DFT results

PBEsol on r2SCAN+rVV10 geometries predicts that a vacuum-separated ZrO<sub>2</sub> (101) slab containing 6 cation planes and constructed from the tetragonal structure (space group P42/nmc) (indexed on a 3.6 × 3.6 × 5.2 Å cell, bare, doped with 1 Al for Zr and 1 interstitial H per 45 Å² cell, dopants in the middle layers) (remark: not checked against measurements; the doped film is only metastable) has an energy to incorporate Al from α-Al₂O₃ and H<sub>2</sub>O while expelling monoclinic ZrO<sub>2</sub> of 1.200 eV per Al and an absolute difference in vacuum-level step between the doped and undoped films of 0.10 eV.
PBEsol on r2SCAN+rVV10 geometries gives an isolated slab with 6 metal-atom layers built from bulk P21/c HfO<sub>2</sub> in the (-111) orientation (bare, defects per 44 Å²: 2 Al on Hf and 1 V_O, dopant position: cation layer 2 (surface = 1)) (remark: not checked against measurements) a solution energy relative to corundum and monoclinic HfO<sub>2</sub> of 1.120 eV per Al and a ΔE<sub>vac</sub>(doped) − ΔE<sub>vac</sub>(undoped) with ΔE<sub>vac</sub> taken as dopant-side face minus far face of -0.27 eV.